Calculated properties

Crystal, Theory, Remark, Result
orthorhombic perovskite LaCrO3 (100)/rhombohedral SrCN2 (01-12) junction, r2SCAN+rVV10, -, work per unit area to separate the interface into two free surfaces 1.26 J m-2; shortest interatomic distance across the interface 2.38 angstrom; interface dipole Δ 0.967 eV
"antifluorite Rh2P (110)/body-centered cubic W (111) junction, coincidence cell 3", r2SCAN+rVV10, -, work per unit area to separate the interface into two free surfaces 4.43 J m-2; shortest interatomic distance across the interface 2.33 angstrom; interfacial contact potential 0.613 eV
P63/mmc Hf2S(0001) on R-3m NaInSe2(10-14), r2SCAN+rVV10, this method failed a lab check: work of separation, work per unit area to separate the interface into two free surfaces 2.72 J m-2
Fd-3m HfW2(111) on R-3m CsICl2(01-12), r2SCAN+rVV10, this method failed a lab check: work of separation, work per unit area to separate the interface into two free surfaces 2.62 J m-2
"Fm-3m CaF2(111) on Pnma MoO3(100), fit 2", r2SCAN+rVV10, -, work per unit area to separate the interface into two free surfaces 0.155 J m-2; shortest interatomic distance across the interface 2.66 angstrom; interface dipole Δ -0.0780 eV
interface between Ho and CdS (0001), r2SCAN with HSE06 band edges, this method failed a lab check: a barrier's change between two contacts on one III–V crystal; this method failed a lab check: a barrier's change between two nitrides or other such compounds on Si or Ge; 4f levels left out, n-SBH -0.458 eV; p-SBH 2.62 eV
Al0.5Y0.5O1.29N0.14/4H-SiC interface, r2SCAN, a learned potential made the glass, gate insulator density ρ_ins 4.05 g cm⁻³; optical dielectric constant of the insulator 3.42
FeB-type TiB (001)/rhombohedral RbIO3 (11-20) junction, r2SCAN+rVV10, this method failed a lab check: work of separation, work per unit area to separate the interface into two free surfaces 3.21 J m-2
tetragonal TeO2 (100)/monoclinic Y2SiO5 (11-1) stack, r2SCAN+rVV10 with HSE06 band edges, -, valence-band offset (film minus the substrate) 1.23 eV; conduction-band offset (film minus the substrate) -1.21 eV
orthorhombic PtSi (101)/orthorhombic GeF2 (011) junction, r2SCAN+rVV10, -, shortest interatomic distance across the interface 1.71 angstrom; interface dipole Δ 0.148 eV
orthorhombic AlO2H (100) covered by face-centered cubic Pd (100), r2SCAN+rVV10 with HSE06 band edges, this method failed a lab check: a barrier's change between two metals on one substrate, n-SBH 3.86 eV; p-SBH 3.99 eV
interface between RuO2 and InP (110), r2SCAN with HSE06 band edges, this method failed a lab check: a barrier's change between two contacts on one III–V crystal; this method failed a lab check: a barrier's change between two nitrides or other such compounds on Si or Ge, n-SBH -0.163 eV; p-SBH 1.50 eV